r2SCAN run on Ni2SiGe (Fm-3m, cubic) finished: density of states within about 0.2 eV of the Fermi level = 0.368 states/eV per atom, mean Fermi velocity = 6.625 10⁵ m/s
r2SCAN run on Ti3NbCoAl5 (P4mm, tetragonal), ε_[001] = -3%, uniaxial finished: density of states within about 0.2 eV of the Fermi level = 0.739 states/eV per atom